Calculated properties

With LDA, we obtain for CsCl-type CaPd [Pm-3m, #221] a polycrystalline longitudinal elastic wave velocity v_l of 4.032 km s⁻¹, a S-wave velocity of the polycrystalline material of 1.844 km s⁻¹ and a Debye temperature derived from elastic moduli of 228.0 K.
With PET-OMAD-S (machine-learned potential), we obtain for CdAgSb [F-43m, #216] a polycrystalline longitudinal elastic wave velocity v_l of 3.085 km s⁻¹, a S-wave velocity of the polycrystalline material of 0.934 km s⁻¹ and a Debye temperature derived from elastic moduli of 110.8 K.